Computed values

1T-PtSe$_{2}$
functional: AM05+SOC
DOS near E$_{F}$ (about ±0.2 eV): 0.224 states/eV per atom